{"formula": "IrSn7TiGa15O40", "sg": "P1, no. 1", "xc": "r²SCANh", "computed band gap with SOC [eV]": 1.48, "energy relative to competing phases [meV per atom]": 94}